DFT results

Formula, Space group, Theory, Result
IrRh2, "Cmcm, no. 63", r2SCAN, hyperbolic bandwidth 0.00 eV; C*ab 2; perceptual lightness L* 91; CIELAB a* 0.00; b* 2; minimum plasma frequency over polarization directions 6.00 eV
Ir2RhNi2, "Immm, no. 71", r2SCAN, hyperbolic bandwidth 0.00 eV; C*ab 2; perceptual lightness L* 89; CIELAB a* 0.00; b* 2; minimum plasma frequency over polarization directions 4.65 eV
AlPtO2, "R-3m, no. 166", r2SCAN, hyperbolic bandwidth 1.48 eV; C*ab 8; perceptual lightness L* 62; CIELAB a* 8; b* -1; minimum plasma frequency over polarization directions 0.49 eV
NbMo2Al, Ama2, r2SCAN, hyperbolic bandwidth 0.00 eV; C*ab 2; perceptual lightness L* 79; CIELAB a* 2; b* -2; minimum plasma frequency over polarization directions 2.69 eV
Pd7Te3, C2/m, r2SCAN, hyperbolic bandwidth 0.00 eV; C*ab 6; perceptual lightness L* 80; CIELAB a* 0.00; b* 6; minimum plasma frequency over polarization directions 3.07 eV
PbSb2, "P4/nmm, no. 129", r²SCAN+rVV10, hyperbolic bandwidth 0.00 eV; C*ab 1; perceptual lightness L* 95; CIELAB a* 0.00; b* 1; minimum plasma frequency over polarization directions 5.64 eV
orthorhombic Ni2Si, -, r2SCAN, hyperbolic bandwidth 0.00 eV; C*ab 5; perceptual lightness L* 77; CIELAB a* 1; b* 5; minimum plasma frequency over polarization directions 4.24 eV
TaSe3, "Pnma, no. 62", r2SCAN, hyperbolic bandwidth 0.75 eV; C*ab 8; perceptual lightness L* 65; CIELAB a* 6; b* 5; intermediate-to-maximum principal plasma frequency ratio 0.42